Zn2Ti3O8 (P4332) | r²SCAN | average LO phonon energy 76 meV
α-FeP4 (P21/c) | r²SCAN | average LO phonon energy 46 meV